DFT results

[r2SCAN shifted to the HSE06 gap] Cl2 F2 Ga1 Na1 (Cmcm): refractive index for 589 nm light polarised parallel to the a-axis = 1.64, n (E ∥ b, λ = 589 nm) = 1.58, index of refraction along c at a wavelength of 589 nm = 1.51
[r2SCAN+rVV10] As1 Ge3 P2 (C2/m): calculated bandgap energy = 0.7 eV
[r2SCAN+U] Cu2 Np1 O8 Ru1 (Cmmm): energy above the convex hull = 32 meV/atom, crystal density = 7.35 g/cc, spin-orbit-corrected formation energy per atom = -1.625 eV per atom
[r²SCAN] Ac2Sc2Si2C (I4/mmm): N(EF) with SOC = 0.07 per eV per atom
[r2SCAN+U+rVV10] Fe1 Fr1 I3 (C2/c): net spin moment = 0.0 μ_B/atom
[r²SCAN] Cu2 Pd1 Pt1 (Fm-3m): Drude plasma energy ħΩ_p = 5.78 eV, root-mean-square Fermi velocity = 4.01 ×10⁵ m/s, λ × ρ0 = 8.44 ×10⁻¹⁶ Ω m²
[r2SCAN shifted to the HSE06 gap] ordered Ge0.75Si0.25 (P-4m2): calculated excess of the optical onset over the energy gap = 0.76 eV, threshold energy for direct absorption of 10 per micrometer = 2.31 eV, coefficient of direct absorption for 589 nm light = 4.0 per μm, ideal solar conversion efficiency of a 0.5 micron thick PV cell without phonon-assisted absorption = 16.9 %
[r²SCAN] Co2 La1 Sn2 (P4/nmm): ρ × λ (worst axis) = 42.1 ×10⁻¹⁶ Ω m²
[r²SCAN] defect chalcopyrite CdAl2S4 (I-4): Pugh ratio (K/G) = 1.89, longitudinal sound velocity = 4.94 km/s, sound velocity vT (shear mode) = 2.75 km/s, average sound speed v_avg = 3.06 km/s, characteristic Debye temperature Θ = 322 K, κL,min = 0.72 W m-1 K-1
[r²SCAN] cobalt(III) bromide (C2/m): mean Co spin moment together with the spin it induces in its surroundings = 2.01 μB
[r²SCAN] Mg4 Pd2 Pt1 (R-3m): ρ × λ (worst axis) = 12.0 ×10⁻¹⁶ Ω m²
[r²SCAN] Cr1 Ru1 V2 (P4/mmm): ΔHf = -0.3 eV per atom
[r²SCAN] BaBr2·H2O (Pnma): elastic stiffness C11 = 42.6 GPa, elastic stiffness C12 = 19.2 GPa, elastic stiffness C13 = 19.1 GPa, elastic stiffness C22 = 43.7 GPa, elastic stiffness C23 = 17.0 GPa, elastic stiffness C33 = 38.6 GPa
[r²SCAN] F7 Fr2 Tc1 (C2/c): calculated minimum direct band gap = 2.28 eV, calculated SOC-corrected band gap = 2.24 eV
[r²SCAN] Mo1 Ti1 V1 W1 (F-43m): absorption cross section per unit volume of a small sphere in water from 400 to 700 nm = 11 μm²/μm³, absorption cross section per unit volume of a small sphere in water from 700 to 1350 nm = 5.0 μm²/μm³
[r²SCAN] Pd2Ag4Au3 (C2/m): mean atomic volume = 17 Å^3/atom